When the band of the Si-N stretch of NH2 bonded to Si (3 modes per cell) at the reacting site before the step N-H* + Hf(NEtMe)4 → N-Hf(NEtMe)3* + HNEtMe on α-cristobalite SiO2(101) surface with 4.9 NH2/nm² (A_cell = 1.6 nm²) is calculated with DFT-PBEsol (remark: not checked against measurements; one of several forms of this termination), the infrared intensity I⊥ (per cell, field perpendicular to the surface plane) is 130 km/mol.